Calculated properties

AuGaS2 (R-3m), (11-20) surface, 3.6 Å film by PBEsol → surface energy γ 0.14 J/m2
(010)-oriented MoTa3As3P surface (#8), 8.4 Å thick film by r2SCAN → surface energy γ 2.42 J/m2
(10-10)-oriented PdRhAs surface (#189), 11.1 Å thick film by MACE-MPA-0 (machine-learned potential) → surface energy γ 1.17 J/m2
(110)-oriented NiIrY2 surface (#38), 8.4 Å thick film by PBEsol → surface energy γ 1.32 J/m2
(010)-oriented MnLiF4 surface (#14), 9.3 Å thick film by SevenNet-l3i5 (machine-learned potential) → surface energy γ 0.32 J/m2
(10-11)-oriented RhIr2Sc4 surface (#166), 7.6 Å thick film by r²SCAN+rVV10 → surface energy γ 1.98 J/m2
(10-11)-oriented dititanium nitride surface (#162), 6.5 Å thick film by vdW-DF2 (remark: doubtful: it includes the strain energy of another functional's geometry) → surface energy γ 1.93 J/m2
(001)-oriented AlZr4 surface (#87), 4.2 Å thick film by r²SCAN+rVV10 (remark: doubtful: it includes the strain energy of another functional's geometry) → surface energy γ 1.63 J/m2
Y3C2 (R-3m), (11-20) surface, 5.4 Å film by vdW-DF3-opt2 (remark: doubtful: it includes the strain energy of another functional's geometry) → surface energy γ 1.63 J/m2
(10-11)-oriented Al3Ag2 surface (#166), 7.6 Å thick film by LDA (remark: doubtful: it includes the strain energy of another functional's geometry) → surface energy γ 1.25 J/m2
BaCaCu2Si2 (P-3m1), (11-20) surface, 4.1 Å film by SevenNet-l3i5 (machine-learned potential) → surface energy γ 0.91 J/m2
(100)-oriented strontium peroxide surface (#71), 6.3 Å thick film by r²SCAN+D3(BJ)-ATM → surface energy γ 1.01 J/m2